Simulation summary

At the r2SCAN+rVV10 level, a single Co adatom on Mo(110) with Zn in a quarter of its top layer (remark: the added element's arrangement is assumed) shows a distance to the nearest Mo atom (at its lowest site) of 2.38 Å, a height above the clean surface's outermost atom (at its lowest site) of 1.52 Å, a Bader charge (at its lowest site) of -0.27 e and a magnitude of its Hirshfeld spin moment (at its lowest site) of 1.93 μB.